Simulation summary

Task: estimate the r2SCAN result for a (100)-oriented surface of tetragonal ordered YAs0.2Sb0.8 in No. 139 (film thickness 8.6 Å).
Answer: density of states within about 0.2 eV of the Fermi level 0.153 states/eV per atom

Q: What does r2SCAN give for a (11-20)-oriented surface of trigonal Pb2SnSTe2 in No. 156 (film thickness 6.6 Å)?
A: The calculated smallest direct gap is 0.966 eV.

Q: What does MS-PBEl give for Ga substituting for Sn in tetragonal HfSnO4 in No. 113 (1 of 4 replaced)?
A: The largest spin moment on one atom is 0.118 μB.

Task: estimate the r2SCAN result for a (11-20)-oriented surface of trigonal BaCu2Se2 in No. 164 (film thickness 6.3 Å).
Answer: electron affinity 2.0 eV

Task: estimate the HSE06 result for substitutional Na in face-centered cubic Au (1 of 27 replaced) (remark: doubtful).
Answer: density of states within about 0.4 eV of the Fermi level 0.245 states/eV per atom

Q: What does PBEsol+SOC give for a (10-10)-oriented slab of La2Pd6Al (thickness ≈ 10 Å, indices referred to the ordered cell, Ce substituted for the outermost La)?
A: The magnetic moment is 0.1 μB/atom.

Task: estimate the r2SCAN result for monoclinic ordered Hf0.625Zr0.375N in No. 10.
Answer: formation energy -2.0 eV/atom

Task: estimate the r2SCAN result for Bi substituting for Sn in tetragonal La9AlSn2 in No. 123 (1 of 4 replaced).
Answer: density of states within about 0.4 eV of the Fermi level 1.166 states/eV per atom

Q: What does r²SCAN+D3(BJ) give for monoclinic OsHBrCl5 in No. 8?
A: The formation energy is -0.6 eV/atom.

Task: estimate the PBEsol result for a (110)-oriented surface of tetragonal Ca2YZn3 in No. 123 (film thickness 10.1 Å).
Answer: density of states within about 0.2 eV of the Fermi level 0.775 states/eV per atom

Task: estimate the HSE06 result for a neutral Zn vacancy (site 1 of 5) in orthorhombic ordered Cd0.375Zn0.625Se in No. 25 (32 atoms/cell).
Answer: calculated widest gap near the Fermi level 1.664 eV and calculated gap between filled and empty levels 0.000 eV

Task: estimate the r²SCAN+D3(BJ) result for In substituting for Hg in triclinic HgGa2S2Se2 in No. 1 (1 of 5 replaced).
Answer: calculated widest gap near the Fermi level 1.548 eV and calculated gap between filled and empty levels 0.000 eV

Task: estimate the r²SCAN+rVV10 result for La3Se2S in P-3m1.
Answer: density of states within about 0.4 eV of the Fermi level 0.582 states/eV per atom

Q: What does PET-OMat-S (machine-learned potential) give for neutral Mo on the Se site (site 3 of 7) in trigonal ordered W0.25Mo0.75S0.25Se1.75 in No. 156 (36-atom cell, chemical potentials of the pure elements) (remark: doubtful: it includes the strain energy of another functional's geometry)?
A: The formation energy is 4.7 eV.

Q: What does r²SCAN+SOC give for a (10-11)-oriented surface of trigonal SrAg2Te2 in No. 164 (film thickness 3.5 Å) (remark: doubtful: it includes the strain energy of another functional's geometry)?
A: The surface energy is 0.3 J/m2.

Q: What does PBEsol give for a (100)-oriented surface of orthorhombic OsTe2 in No. 58 (film thickness 15.8 Å)?
A: The surface energy is 1.8 J/m2.

Q: What does HSE06 give for a (100)-oriented surface of monoclinic TaAu5 in No. 12 (film thickness 6.0 Å)?
A: The calculated band gap is 0.0 eV.

Q: What does MS-PBEl give for Ti4Co2Al5 in P2/m?
A: The density of states within about 0.4 eV of the Fermi level is 0.548 states/eV per atom.

Task: estimate the r²SCAN+SOC result for hexagonal BaAgBi in No. 187.
Answer: density of states within about 0.2 eV of the Fermi level 0.182 states/eV per atom and mean Fermi velocity 2.744 10⁵ m/s

Q: What does PET-OMat-S (machine-learned potential) give for cubic Cd2Ge in No. 225?
A: The volume is 24 Å³/atom.

Task: estimate the r2SCAN result for triclinic ordered Na2CaGeI0.5Cl5.5 in No. 1 (pair in the middle configuration).
Answer: interaction energy of the pair (negative for attraction) -0.039 eV

Task: estimate the PBEsol result for the (110) surface of Cs2ScAgF6 in Fm-3m (6.3 Å film).
Answer: calculated smallest direct gap 3.314 eV

Task: estimate the WC result for the (10-10) surface of CaSn2Te3 in P-3m1 (7.7 Å film) (remark: doubtful: it includes the strain energy of another functional's geometry).
Answer: surface energy 0.5 J/m2

Task: estimate the HSE06 result for Rh substituting for Si in Hf3Si2 in P4/mbm (1 in 12).
Answer: density of states within about 0.4 eV of the Fermi level 0.529 states/eV per atom